First-principles data

We ran r2SCAN on LaSnF7 (P21/c) (at 300 K) and found that its ω at 50% κph accumulation (100 nm grains) is 39 1/cm and its ω at 90% κph accumulation (100 nm grains) is 232 1/cm.
We ran r2SCAN with spin–orbit coupling on holes in K₂CuVSe₄ (Fddd) (remark: The undoped crystal's own electrons and holes change the coefficient by 10 μV/K or more up to 10¹⁸ per cm³ at 900 K, and the second set's often at heavier doping and lower temperature too. Those values hang on the gap, and on giving electrons and holes the same relaxation time. r2SCAN usually makes a gap too narrow. HSE06 gives these bands a gap of 1.89 eV) and found that its highest power factor normalised by the relaxation time at 300 K is 11 ×10¹⁰ W/(m K² s), its highest power factor normalised by the relaxation time at 600 K is 26 ×10¹⁰ W/(m K² s) and its highest power factor normalised by the relaxation time at 900 K is 36 ×10¹⁰ W/(m K² s).